ZnCdCa<sub>2</sub>Se<sub>4</sub> [Amm2, No. 38]
functional: BEEF-vdW
energy at which optical absorption first reaches 10 per micrometre: 2.747 eV
589 nm reflectivity: 20.66 %
index of refraction n for 589 nm light: 2.648
imaginary refractive index (589 nm): 0.204
index of refraction n for 193 nm light: 1.502
imaginary refractive index (193 nm): 1.490

orthorhombic MgSiN2 [Pna21], at 2 GPa
functional: DFT-PBEsol
energy at which optical absorption first reaches 10 per micrometre: 5.311 eV
589 nm reflectivity: 13.80 %
index of refraction n for 589 nm light: 2.182
imaginary refractive index (589 nm): 0.000
index of refraction n for 193 nm light: 2.932
imaginary refractive index (193 nm): 0.946